1. Mg3Zn3S5Se [#8], neutral Zn vacancy defect (Vac(Zn)) (site 1 of 2), 36-atom supercell, referenced to the pure elements: PBEsol+D3 (remark: doubtful: it includes the strain energy of another functional's geometry) energy of formation 4.40 eV
2. Mg2Pb5Se7 [#2], neutral Se vacancy defect (Vac(Se)) (site 1 of 4), 28-atom supercell, referenced to the pure elements: DFT (LDA) (remark: doubtful: it includes the strain energy of another functional's geometry) energy of formation 2.56 eV
3. HfNiAuAl [#164], neutral Hf vacancy defect (Vac(Hf)), 32-atom supercell, referenced to the pure elements: DFT-HSE06 (remark: doubtful: it includes the strain energy of another functional's geometry) energy of formation 3.51 eV
4. TiNbW2N4 [#38], neutral W vacancy defect (Vac(W)) (site 2 of 2), 24-atom supercell, referenced to the pure elements: DFT-HSE06 (remark: doubtful: it includes the strain energy of another functional's geometry) energy of formation 0.56 eV
5. W2CoPt [I4/mmm], neutral Co vacancy, 36-atom cell, from the pure elements: MACE-MPA-0 (machine-learned potential) energy of formation 2.29 eV
6. Zn7Al [#12], neutral Al vacancy defect (Vac(Al)), Al-rich environment, 32 atoms per supercell: PET-OMat-S (machine-learned potential) energy of formation 0.28 eV
7. LaRhNiSnAs [#129], neutral As antisite on the Rh site (As(Rh)), 30-atom supercell, referenced to the pure elements: DFT-HSE06 (remark: doubtful: it includes the strain energy of another functional's geometry) energy of formation 1.05 eV
8. ScGaAlN3 [Cmc21], neutral Sc-on-Al antisite, 24-atom cell, from the pure elements: DFT-PBEsol energy of formation -0.20 eV
9. In2AlAsSb2 [#6], neutral Sb antisite on the In site (Sb(In)) (site 4 of 4), 24-atom supercell, referenced to the pure elements: BEEF-vdW (remark: doubtful: it includes the strain energy of another functional's geometry) energy of formation 1.34 eV
10. InGa3As3Sb [Amm2], neutral Ga vacancy (next to 2 As and 2 Sb), 32-atom cell, from the pure elements: DFT-r2SCAN (remark: doubtful) energy of formation 2.76 eV
11. MgYPd5P2 [#123], neutral Mg vacancy defect (Vac(Mg)), 36-atom supercell, referenced to the pure elements: DFT-PBEsol energy of formation 3.09 eV
12. Mn2AgAl3 [#123], neutral Al antisite on the Mn site (Al(Mn)), 24-atom supercell, referenced to the pure elements: DFT-HSE06 (remark: doubtful: it includes the strain energy of another functional's geometry) energy of formation 0.35 eV
13. Zn3InAlSe6 [#146], neutral Zn vacancy defect (Vac(Zn)), 33-atom supercell, referenced to the pure elements: DFT-PBEsol energy of formation 2.20 eV
14. ordered Sn0.75Ge0.25O2 [#47], neutral O vacancy defect (Vac(O)) (site 4 of 4), 24-atom supercell, referenced to the pure elements: SCAN (remark: doubtful: it includes the strain energy of another functional's geometry) energy of formation 4.72 eV
15. ordered InAs0.25Sb0.75 [#2], neutral In antisite on the Sb site (In(Sb)) (site 2 of 2), 32-atom supercell, referenced to the pure elements: DFT (LDA) (remark: doubtful: it includes the strain energy of another functional's geometry) energy of formation -0.05 eV
16. Sr6PdNi [#163], neutral Sr vacancy defect (Vac(Sr)), 32-atom supercell, referenced to the pure elements: optB88-vdW (remark: doubtful: it includes the strain energy of another functional's geometry) energy of formation 2.07 eV
17. Ti2FeCoSb2 [#115], neutral Fe vacancy defect (Vac(Fe)), 24-atom supercell, referenced to the pure elements: DFT-PBEsol energy of formation 0.45 eV
18. HfTa7C8 [P2/m], neutral Ta vacancy (site 1 of 5), 32-atom cell, from the pure elements: OFR2 (remark: doubtful: it includes the strain energy of another functional's geometry) energy of formation 4.04 eV
19. MgZnBi, neutral Mg-on-Bi antisite in a sheet, 24-atom cell, from the pure elements: DFT-PBEsol energy of formation 0.93 eV
20. MgTiPtPd [#216], neutral Pt vacancy defect (Vac(Pt)), 32-atom supercell, referenced to the pure elements: TM energy of formation 2.57 eV
21. Ca2Pt3AuGe4 [#115], neutral Au self-interstitial (Au(i)), 30-atom supercell, referenced to the pure elements: DFT-r2SCAN energy of formation 1.77 eV
22. SbTe5 [#10], neutral Te antisite on the Sb site (Te(Sb)), Sb-rich environment, 48 atoms per supercell: MS0 (remark: doubtful: it includes the strain energy of another functional's geometry) energy of formation 0.18 eV
23. CaMg14Hf [P4/mmm], neutral Mg vacancy (site 2 of 5), 32-atom cell, from the pure elements: MACE-MPA-0 (machine-learned potential) energy of formation 0.87 eV
24. CsPdTe [#12], neutral Pd vacancy defect (Vac(Pd)), 36-atom supercell, referenced to the pure elements: DFT-HSE06 (remark: doubtful: it includes the strain energy of another functional's geometry) energy of formation 0.88 eV